Computed values

crystal  system  functional  remark  standard Gibbs energy change at 25 °C [kJ/mol]
the aqueous conversion of [FeF(H2O)5]⁺ (octahedral, quintet) to [FeF(H2O)4]⁺ (trigonal bipyramidal, quintet)  balanced by liquid water  ωB97M-V/SMD//B3LYP-D4 with no outer waters  not checked against measurements  11.4